## CuGeF₄ in C2/c, no. 15, 6 GPa
r2SCAN0 results
total magnetic moment per atom: 0.17 μB/atom